Na2Li4CdCl8 in I4/mmm / r²SCAN (remark: doubtful: it includes the strain energy of another functional's geometry) / energy of mixing from Na6CdCl8 and Li6CdCl8 in the Fm-3m structure 22.30 meV/atom